When gas-phase BF2(NH3) fragmenting into BF(NH3) and atomic fluorine is calculated with PBE0-D3(BJ)//ωB97X-D3(BJ) (remark: not checked against measurements; a ligand is only loosely held, with no true bond), the bond dissociation energy D_0 is 5.81 eV.
When the ISF lying in the (111) plane of cubic Ge (No. 227) (free-hole density of 2×10²⁰ /cm³) is calculated with DFT (r2SCAN) (remark: not checked against measurements), the fault energy per unit area is 76.0 mJ/m².
We ran HSE06 (relaxed in HSE06) on interstitial oxygen in low-density amorphous InGaZnO4 (5.53 g/cm³) (at a site where it rests at charge 0 as a peroxide ion, with O bonded to Zn at 2.00 Å, In at 2.12 Å, Zn at 2.35 Å, In at 2.64 Å, and O bonded to In at 2.09 Å) (remark: a learned potential made the glass; not checked against measurements, and a related check on crystals missed; one site in one model) and found that its E_c − ε(0/-1) is 1.31 eV, its E_c − ε(-1/-2) is 1.76 eV, its ε(0/-2) − E_v is 1.07 eV, its ε(0/-1) − E_v is 1.29 eV and its ε(-1/-2) − E_v is 0.85 eV.
When the reaction CH* → C* + H* on Si-terminated tetragonal WSi2(112) is calculated with r2SCAN+rVV10//rev-vdW-DF2 (remark: the same calculation in rev-vdW-DF2 missed its lab check; the surface itself rearranges), the activation energy from the adsorbed reactant is 2.04 eV.